gas-phase reaction Si(vinyl)Cl3 → SiCl3 + vinyl by ωB97M-V//PBE0-D3(BJ) (remark: not checked against measurements) → bond dissociation enthalpy at 298 K 425.3 kJ/mol, Gibbs energy of reaction at 298 K and 1 bar 372 kJ/mol, Gibbs energy of reaction at 500 K and 1 bar 335 kJ/mol, Gibbs energy of reaction at 700 K and 1 bar 299 kJ/mol